Sc4Ga3Ge [Pmm2], Sn substituting for Ga (site 1 of 3), 1-in-12 replacement by BEEF-vdW -> D(E) averaged from about 0.4 eV below to about 0.4 eV above EF 0.733 states/eV per atom
Sc6CrTe2 [P-62m], I substituting for Te, 1-in-6 replacement by r2SCAN+SOC -> D(E) averaged from about 0.4 eV below to about 0.4 eV above EF 0.742 states/eV per atom
BaAuGe [P213] by HSE -> D(E) averaged from about 0.4 eV below to about 0.4 eV above EF 0.398 states/eV per atom
TiNbAlN [P-6m2] by WC -> D(E) averaged from about 0.4 eV below to about 0.4 eV above EF 0.452 states/eV per atom
β′-Mg9Si5, Mn substituting for Si (site 3 of 3), 1-in-10 replacement by LDA -> D(E) averaged from about 0.4 eV below to about 0.4 eV above EF 0.367 states/eV per atom, spin polarisation in the vicinity of the Fermi level -36.03 %, net spin magnetisation per cell 3.763 μB, largest local magnetic moment (spin contribution) 3.406 μB
Sc2Rh4ZnGa [P4/mmm], neutral Rh on the Sc site (site 1 of 2), supercell size: 32 atoms by r²SCAN -> D(E) averaged from about 0.4 eV below to about 0.4 eV above EF 0.384 states/eV per atom
Pd15AuSn4 [P4/mmm] by r2SCAN+SOC -> D(E) averaged from about 0.4 eV below to about 0.4 eV above EF 0.605 states/eV per atom
Ti2Mn3Si [P63/mmc] by GGA-PBEsol -> D(E) averaged from about 0.4 eV below to about 0.4 eV above EF 1.145 states/eV per atom, polycrystalline shear modulus in the Voigt-Reuss-Hill approximation 109.7 GPa, Young's modulus (Voigt–Reuss–Hill average) 283.4 GPa, elastic constant C11 383.1 GPa, elastic constant C12 157.9 GPa, elastic constant C13 141.7 GPa